We ran r2SCAN meta-GGA on Sr on Hf's site next to interstitial H in HfO2 [Pca21] (charge -1, C1 symmetry) (remark: the structure may be metastable in r2SCAN) and found that its bond length H-O (at the defect) is 0.971 Å, its distance H···O (to the nearest acceptor that the defect's H faces) is 2.079 Å and its net spin moment is 0 μB.
When the band of the Hf-O stretch of OH bonded to Hf and Zr (one mode per cell) at the reacting site after the step Hf-O-H* + Zr(NMe2)4 → Hf-O-Zr(NMe2)3* + HNMe2 (earlier: HfCl4 binds at O-H and loses Cl as HCl, then H2O replaces the grafted group's Cl with OH, releasing HCl (three times)) on (101)-oriented alpha-cristobalite SiO₂ with 4.9 Q3 Si-OH surface sites per nm² (cell area 1.6 nm²) is calculated with r2SCAN+rVV10 (remark: the product may have lower forms), the mean length of the stretching bonds is 2.026 Å and the Cartesian force constant between the bond's two atoms (along the bond) is 13.8 eV/Å².